Calculated properties

| crystal | space group | method | remark | mixing energy relative to Sr2ZrRuO6 and Pb2ZrRuO6 in the I4/m structure [meV atom⁻¹] |
|---|---|---|---|---|
| SrPbZrRuO6 | I-4, tetragonal | revTPSS | doubtful: it includes the strain energy of another functional's geometry | -1.934 |